Substitutional manganese on the cobalt site (MnCo) in RhCo8S8 (rhodium cobalt sulfide) (#139) (1-in-16 replacement) was studied in r²SCAN (remark: doubtful), where its mean distance from the doped site to its 4 nearest neighbours equals 2.262 Å.